Calculated properties

1. tetragonal Cl3 P1 Y2 [#123], ε = +3% along [110], all other strain components zero: DFT-PBEsol mean nearest-neighbour distance 2.669 Å, shortest bond length from Y to its first coordination sphere 2.615 Å, longest center-to-vertex distance in the Y coordination polyhedron 2.777 Å